DFT results

GaAl$_{4}$N$_{2}$P$_{3}$ (space group I$\bar{4}$m2) by HSE06 → formation energy per atom -0.73 eV/atom
ScSF (space group Pmmn) by RPA@r2SCAN → formation energy per atom -2.98 eV/atom
Pb$_{2}$Ge$_{2}$SSe$_{3}$ (space group Cmmm) by revTPSS (remark: doubtful: it includes the strain energy of another functional's geometry) → formation energy per atom -0.33 eV/atom
AuCu3-type PuPt$_{3}$ by GGA-PBEsol (remark: doubtful) → formation energy per atom -0.35 eV/atom [measured: formation enthalpy = -219 kJ/mol (298 K, Knudsen effusion mass spectrometry)]
IrCo2CuGa4 (space group R-3m) by GGA-PBEsol → formation energy per atom -0.25 eV/atom
intermetallic Pd$_{3}$Bi (space group I4/mmm) by PET-OMat-S (machine-learned potential) → formation energy per atom -0.24 eV/atom
InAl$_{2}$N$_{2}$As (space group P3m1) by PET-OMAD-S (machine-learned potential) → formation energy per atom -0.75 eV/atom
YGaO$_{3}$ (yttrium gallium oxide) (space group R3c) by LDA (remark: doubtful: it includes the strain energy of another functional's geometry) → formation energy per atom -3.04 eV/atom
intermetallic Co$_{2}$WAl$_{2}$ (space group I4/mmm) by HSE06 (remark: doubtful) → formation energy per atom 0.09 eV/atom
HfVMo$_{2}$N$_{4}$ (hafnium vanadium molybdenum nitride) (space group P3m1) by PET-MAD-S 1.6 (machine-learned potential) → formation energy per atom -0.91 eV/atom
intermetallic Ir$_{5}$CuAl$_{4}$ (space group P4/mmm) by rMS-RPBEl (remark: doubtful: it includes the strain energy of another functional's geometry) → formation energy per atom -0.76 eV/atom
Au₂CeP₂ (space group I4/mmm) by TM → formation energy per atom -0.54 eV/atom
Zr$_{2}$RuGe$_{2}$ (zirconium ruthenium germanide) (space group P4/mbm) by r2SCAN+SOC → formation energy per atom -0.82 eV/atom
YGa12 (space group Fm-3m) by optB86b-vdW → formation energy per atom 0.06 eV/atom
intermetallic Rh$_{3}$PtCu$_{3}$ (space group R3m) by GGA-PBEsol → formation energy per atom 0.05 eV/atom
intermetallic Pt$_{3}$AgZn$_{2}$ (space group P4/mmm) by LDA → formation energy per atom -0.39 eV/atom
intermetallic Ni$_{5}$In$_{2}$ (space group Cccm) by r2SCAN-L (remark: doubtful: it includes the strain energy of another functional's geometry) → formation energy per atom -0.09 eV/atom
zircon-type LuCrO$_{4}$, FM by optPBE-vdW (remark: doubtful: it includes the strain energy of another functional's geometry) → formation energy per atom -2.82 eV/atom
CaFeBi2O6 (space group R3) by r²SCAN → formation energy per atom -1.67 eV/atom
Sc$_{2}$AsSb (space group R$\bar{3}$m) by HSE06 (remark: doubtful: it includes the strain energy of another functional's geometry) → formation energy per atom -1.35 eV/atom
Li2CdGeSe2Te2 (space group Ama2) by r²SCAN → formation energy per atom -0.63 eV/atom
intermetallic CaCoNiSn$_{2}$ (space group I$\bar{4}$m2) by r²SCAN → formation energy per atom -0.26 eV/atom
Zn$_{2}$Hg$_{2}$S$_{3}$Te (space group R3m) by GGA-PBEsol → formation energy per atom -0.35 eV/atom
Cd$_{2}$Sn$_{3}$O$_{8}$ (cadmium tin oxide) (space group C2/m) by GGA-PBEsol → formation energy per atom -1.55 eV/atom